crystal; space group; theory; mean atomic volume [Å³ per atom]
La2NiMnO6; C2/m; r2SCAN+U; 11.6
RbBBr4; Pmn21; r2SCAN+rVV10; 32.3
LiLa2AgO2Se2; P-4m2, no. 115; r2SCAN; 19.6
Mn3GeS7; P1, no. 1; r2SCAN+rVV10; 20.6
Co4Sn5; P21/m, no. 11; r2SCAN; 17.8
Ba3Ca2Ag3; Cmcm, no. 63; r2SCAN; 37.4
Ni6PdAl; P4/mmm, no. 123; r2SCAN; 11.4
BaRhSn; P21/c, no. 14; r2SCAN; 29.3
Sr2AgAl4Ge3; P-4m2; r2SCAN; 21.6
Tm2HgSe4; Fd-3m; r2SCAN+rVV10; 27.6
La2PdCuAs2O2; P-4m2, no. 115; r2SCAN; 18.4
HfNiIrAl; F-43m; r2SCAN; 14.9